Simulation summary

YAG (Y3Al5O12), Se dopant on an O site by HSE06 (remark: this charge state isn't settled) => shortest Se–Al bond length, q = -1 2.19 angstrom, Δr(Se) from the lattice site, q = -1 0.26 angstrom